Crystal & Symmetry & System & Theory & Result \\
\hline
ZrS$_{2}$ & - & isolated sheet, +0.75% uniaxial strain along the shortest lattice vector & GFN1-xTB (tight binding) & total energy per atom referenced to zero strain 0.334 meV/atom; 2D uniaxial stress σ (positive in tension) 0.343 N/m \\
rhombohedral VZrCN & R3m & - & PBEsol & electronic DOS in a window of about ±0.2 eV centered on the Fermi energy 0.436 states/eV per atom; mean Fermi speed 4.103 10⁵ m/s \\